compound	space group	case	method	remark	result
monoclinic ZrO2	P21/c	Cl on O's site next to La on Zr's site, charge -1, spin 1/2, on the O site with 3 Zr at a mean 2.09 Å, about C1 symmetry, nucleus: La with 6 O at 2.24 to 2.47 Å and 1 Cl at 2.78 Å, part of the defect, 3.66 Å from the atom with the most spin	PBEsol on HSE06 geometries	-	Voronoi atomic spin population ρ 0.003 electrons
BP	F-43m	Ga on P's site at the B core of the 30° Shockley partial, Burgers vector 1/6⟨112⟩, line along ⟨110⟩, glide plane (111), core structure: glide set, with its core atoms paired along the line, one defect per 12.8 Å of line	r²SCAN	not checked against measurements	ε(0/-1) − E_VBM,bulk at the core 1.02 eV; ε(+1/0) − E_VBM in the bulk 0.01 eV; ε(0/-1) − E_VBM in the bulk 0.40 eV; ε(-1/-2) − E_VBM in the bulk 1.00 eV
Sb₂Te₃	-	recoil event initiated on the antimony sublattice, tetradymite structure, bonded to 6 Te, 140-atom cell at 0 K, at r2SCAN+rVV10's lattice, kicked about 3° off [11-20], 43° from pointing at a bonded neighbour, on a line that passes 0.2 Å from the Sb atom 4.3 Å ahead, one trajectory after a recoil of 7.57 eV	r²SCAN molecular dynamics	an atom ends near the limit at which its site counts as vacant	residual Sb vacancy count 1; residual Te vacancy count 0.00
Pt(CO)₂⁻ formation by DEA to Pt(CO)₂·THF with loss of THF in the gas phase	-	thf: tetrahydrofuran	PBE0-D3(BJ)//ωB97X-D3(BJ)	not checked against measurements	Eth (thermochemical, 0 K) -0.75 eV
amorphous In-Ga-Zn-O (In:Ga:Zn = 3:2:1)	-	Ga atom (bonded to 4 O; 2.61 Å from the defect) at an O vacancy (charge 0; the missing O was bonded to 2 In and 1 Ga; nearest metals In at 1.7 Å, In at 1.9 Å, Ga at 2.6 Å, Ga at 3.1 Å and Ga at 3.4 Å)	r²SCAN	not checked against measurements; a learned potential made the glass; with the core hole its sign may differ	initial-state ΔBE(Ga 1s) vs. the Ga mean in the defect-free film 0.26 eV; initial-state chemical shift of the Ga 1s XPS binding energy from the same atom's defect-free value 0.30 eV
cubic BAs	-	Coᵢ, charge +1, 2 unpaired electrons, no free-carrier scattering	PBEsol (partly with r²SCAN force constants) + T-matrix and Boltzmann transport	the same calculation in r2SCAN missed its lab check on dopants that give free carriers; leaves out scattering by the defect's spin or reorientation; from a small supercell, whose images affect the defect strongly	kL (300 K, defect conc. 1e17 cm⁻³) 1230 W/m-K; phonon heat conductivity for 1 × 10¹⁸ defects per cubic centimetre at 300 K 1040 W/m-K; lattice thermal conductivity at 300 K for a defect concentration of 1 × 10¹⁹ cm⁻³ 483 W/m-K; κL at 300 K with 1 × 10²⁰ defects/cm³ 153 W/m-K; lattice thermal conductivity at 300 K for a defect concentration of 1 × 10²¹ cm⁻³ 63.1 W/m-K
w-AlN	-	C_N, charge +5, C relaxed off the site, like an interstitial beside a vacancy	r²SCAN	-	C displacement from the ideal lattice site 1.94 Å
CH₃OH* → CH₂OH* + H* on EtCp-precovered Ir(111) (1.9 EtCp/nm²)	-	1.61 nm² cell	harmonic transition-state theory on optB88-vdW//rev-vdW-DF2	the same calculation in rev-vdW-DF2 missed its lab check on clean surfaces' barriers	base-10 logarithm of the forward reaction rate constant in s⁻¹ at 200 °C 4.4; base-10 logarithm of the forward reaction rate constant in s⁻¹ at 300 °C 5.7; base-10 logarithm of the forward reaction rate constant in s⁻¹ at 400 °C 6.7; log10(k_rev/s⁻¹) at 300 °C, per site at unit coverages 7.1
O vacancy defect near the interface of an amorphous SiO₂ film with a β-Ga₂O₃(2̄01) substrate	-	3.8 Å into the β-Ga2O3 from interface 2, at a site bonded to 3 Ga	HISS	one site in one model; the same calculation in HSE06 missed its lab check	effective U for charge state +1 -0.79 eV
pristine GaN(101̄0)	-	O atom (in HO2; bonded to O, and to Ga of the surface) of reacted H2O2 (split into HO2 (on Ga) and H (on N)), coverage 1.01 per nm²	r²SCAN ΔSCF on r²SCAN+rVV10 geometries	not checked against measurements; other products may be lower; less sure, as electrons probably drifted into a level that the hole pulls down	O 1s BE shift (ref. O bound to H and O in H₂O₂ gas) -4.21 eV; final-state (screening) part of the O 1s shift relative to O bonded to H and O in gaseous H₂O₂ -3.61 eV
amorphous In-Ga-Zn-O (In:Ga:Zn = 2:1:3)	-	O atom (bonded to 2 In and 2 Zn; 3.69 Å from the defect) at interstitial H (charge +1; as a hydroxyl; nearest metals Zn at 2.4 Å, Ga at 2.4 Å, In at 2.4 Å, Zn at 2.6 Å and In at 2.7 Å)	r²SCAN	such values missed their lab check; a learned potential made the glass; includes a lasting rearrangement of the glass	¹⁷O C_Q -2.68 MHz; quadrupolar asymmetry parameter ηQ 0.76
amorphous InGaZnO4 (cooled at 270 K/ps)	-	O atom (bonded to 1 In, 1 Ga and 2 Zn; 2.81 Å from the defect) at two interstitial H from a split H2 (charge 0; as one H on metal and a hydroxyl; the metals nearest to either H are Zn at 1.7 Å, In at 2.1 Å, Zn at 2.5 Å, Zn at 2.5 Å and In at 2.7 Å)	r²SCAN	not checked against measurements; a learned potential made the glass; with the core hole its sign may differ	initial-state ΔBE(O 1s) vs. the O mean in the defect-free film -0.09 eV; initial-state chemical shift of the O 1s XPS binding energy from the same atom's defect-free value -0.07 eV
(101) surface of α-cristobalite SiO₂ with 4.9 Q³ silanols per nm²	-	reaction O-Ga(NMe2)2* + H2O → O-Ga(NMe2)(OH)* + HNMe2 (co-reactant's ligand exchange; following O-H* + Ga(NMe2)3 → O-Ga(NMe2)2* + HNMe2; the grafted Ga is bonded to one O and one OH of the surface), 1.63 nm² cell	RPBE//r²SCAN+rVV10	not checked against measurements	adsorption energy E_ads of the reactant (negative = exothermic) -0.41 eV; overall reaction energy ΔE (isolated reactants → isolated products) -0.50 eV; reaction energy ΔE at the best site sampled, with reactants and products at infinite separation -0.53 eV; reaction energy ΔEr before product desorption, referenced to the separated reactants -1.12 eV; E_des of the gas-phase product 0.62 eV
the second transition state in the aqueous cleavage of the Si-O bond of Si(C6H5)(OH)2-OSiH3 (a cluster model of a low-k film or a silane's monolayer) by HF	-	3 further explicit waters, etchant at 1 mol/L, associative path; at this point: H transfer	ωB97M-V/SMD//B3LYP-D4	-	Wiberg bond order (WBO) of the silicon–oxygen bond to the leaving group 0.41; IAO charge on the central Si atom 1.82 e; IAO atomic charge on the departing O atom -0.91 e
bare Si0.5Ge0.5(100), with buckled dimers (p(2×2))	-	Br atom (bonded to Si of the surface) of reacted HBr (split into Br (on Si) and H (on Ge)), coverage 0.82 per nm²	r²SCAN ΔSCF on r²SCAN+rVV10 geometries	not checked against measurements; one random arrangement of the alloy; other products may be lower	Br 3d5/2 core-level shift (CLS) from the line of Br bound to H in gas-phase HBr -3.31 eV; initial-state contribution to the Br 3d5/2 core-level shift relative to Br bonded to H in gas-phase HBr -0.28 eV; final-state effect on the Br 3d5/2 core-electron binding energy shift from Br bonded to H in gaseous HBr -3.03 eV
zinc blende Zn₀.₆₇Mg₀.₃₃O with S on 8.33% of the anion sites	-	stress-free, one quasi-random Zn32Mg16O44S4 cell	r²SCAN	not checked against measurements	E − Ewz 26.4 meV per formula unit